Na$_{2}$ZrTeO$_{6}$ (R$\bar{3}$, no. 148) by MACE-MPA-0 (machine-learned potential) => C$_{44}$ 45.58 GPa, ν (Hill average) 0.283, polycrystalline longitudinal sound velocity 6.386 km/s, aggregate shear-wave velocity V$_{S}$ 3.516 km/s, Debye characteristic temperature from elastic data 502.3 K
TiRuPd$_{2}$Si$_{5}$ (P3m1, no. 156) by PET-OMat-S (machine-learned potential) => C$_{44}$ 40.04 GPa, ν (Hill average) 0.399, polycrystalline longitudinal sound velocity 5.728 km/s, aggregate shear-wave velocity V$_{S}$ 2.347 km/s, Debye characteristic temperature from elastic data 313.3 K
Ga$_{2}$Al$_{4}$P$_{5}$As (P3m1, no. 156) by GFN1-xTB (tight binding) => C$_{44}$ 29.96 GPa, ν (Hill average) 0.260, Vickers hardness predicted by an empirical model 5.092 GPa, polycrystalline longitudinal sound velocity 5.860 km/s, aggregate shear-wave velocity V$_{S}$ 3.339 km/s, Debye characteristic temperature from elastic data 395.3 K
NbNi4Pd2Zn (P-4m2) by MACE-MPA-0 (machine-learned potential) => C$_{44}$ 96.25 GPa, ν (Hill average) 0.304, polycrystalline longitudinal sound velocity 5.422 km/s, aggregate shear-wave velocity V$_{S}$ 2.879 km/s, Debye characteristic temperature from elastic data 405.9 K
ZnZrO$_{3}$ (zinc zirconate) (R3c, no. 161) by PET-OMat-S (machine-learned potential) => C$_{44}$ 55.48 GPa, ν (Hill average) 0.309, polycrystalline longitudinal sound velocity 6.286 km/s, aggregate shear-wave velocity V$_{S}$ 3.307 km/s, Debye characteristic temperature from elastic data 479.8 K
LaFAt$_{2}$ (R3m, no. 160) by PET-MAD-S 1.6+D3(BJ) (machine-learned potential) => C$_{44}$ 9.32 GPa, ν (Hill average) 0.270
ordered Ga$_{0.2}$Al$_{0.8}$P (I$\bar{4}$m2, no. 119), cell parameters taken from GaAl$_{4}$As$_{5}$ by MACE-MPA-0 (machine-learned potential) => C$_{44}$ 49.52 GPa, ν (Hill average) 0.199, polycrystalline longitudinal sound velocity 6.835 km/s, aggregate shear-wave velocity V$_{S}$ 4.188 km/s, Debye characteristic temperature from elastic data 480.9 K
ThRhAs (F$\bar{4}$3m, no. 216) by r²SCAN => C$_{44}$ 25.68 GPa, ν (Hill average) 0.381, polycrystalline longitudinal sound velocity 4.179 km/s, aggregate shear-wave velocity V$_{S}$ 1.832 km/s, Debye characteristic temperature from elastic data 217.0 K